DFT results

MgMnSeTe (Pmm2, orthorhombic); LDA; ΔH$_{f}$: -0.53 eV atom⁻¹
GeSiCSn (P3m1, trigonal); r²SCAN; cell volume per atom: 18.1 Å^3/atom
Cs$_{2}$TlBiBr$_{6}$ (Fm$\bar{3}$m, cubic), -1.6% biaxial strain in the (001) plane; HSE06@PBE; computed E$_{g}$ (direct): 2.021 eV
HfTa$_{2}$Nb$_{3}$C$_{6}$ (Cm, monoclinic); RPBE; computed band gap: 0.00 eV
Al$_{3}$PAs$_{2}$ (Imm2, orthorhombic); GGA-PBEsol (remark: doubtful); effective mass of electrons: 0.31 m₀
ScInO3 (R3c); GGA-PBE; cell volume per atom: 12.6 Å^3/atom
Al4AsSb3 (Amm2); PBEsol+D3; cell volume per atom: 27.1 Å^3/atom
CrFeCl$_{3}$Br$_{3}$ (R3, rhombohedral); rev-vdW-DF2; effective mass of electrons: 3.05 m₀
HfPbSiGeO$_{8}$ (Imm2, orthorhombic); GGA-PBEsol; cell volume per atom: 10.9 Å^3/atom
BaSrPt$_{2}$O$_{6}$ (P$\bar{6}$m2, hexagonal), at 5 GPa; HSE03; computed E$_{g}$ (direct): 3.497 eV
VMoC$_{2}$ (P4/mmm, tetragonal); GGA-PBE; computed band gap: 0.00 eV
defect chalcopyrite mercury thiogallate (I$\bar{4}$, tetragonal), +1.5% biaxial strain in the (001) plane, other dimensions held; HSE06@PBE; computed E$_{g}$ (direct): 2.609 eV [lab value: unstrained HgGa2S4 (thiogallate, I-4): smallest direct gap = 2.84 eV (300 K, optical)]
GdLaO$_{3}$ (P3m1, trigonal); GGA-PBEsol; largest local spin magnetic moment μ$_{spin}$: 6.779 μ_B
4H-silicon carbide, -0.5% biaxial strain in the (0001) plane; GGA-PBEsol; lowest zone-center optical phonon frequency (negative if imaginary): 188.5 cm-1; ε$_{∞}$ (isotropic average): 7.190 [lab value: unstrained SiC (4H, P63mc): electronic permittivity = 6.78 (along c)]
SiTi (Fm$\bar{3}$m, cubic), -1.5% biaxial strain in the (001) plane; r²SCAN; cell volume per atom: 16.1 Å^3/atom
M'-type yttrium tantalate, +1% biaxial strain in the (100) plane; GGA-PBE (remark: doubtful: the differences between the cells may be largely numerical noise or rounding); effective mass of electrons: 1.71 m₀